With r2SCAN, we obtain for tetragonal PbSbTl2 (P4/nmm, No. 129) a heat of formation of 0.01 eV atom⁻¹. With r2SCAN, we obtain for LiAlF4 (P21/c) a net spin moment of 0.00 μB per atom. Calculations on cubic AuPbTl (F-43m, No. 216) with r2SCAN yield an α²F-weighted log-average phonon energy from r2SCAN of 4.9 meV, a London magnetic penetration depth of the defect-free crystal from r2SCAN of 37 nm, a ξ_0 (clean limit, r2SCAN) of 363 nm, a superconducting gap variation over the Fermi surface (r2SCAN) of 11 % and an electron–phonon coupling constant times mean square phonon energy in r2SCAN of 33 meV². With r2SCAN, we obtain for tetragonal KNPt2 (P4/mmm, No. 123) a net spin moment of 0.00 μB per atom.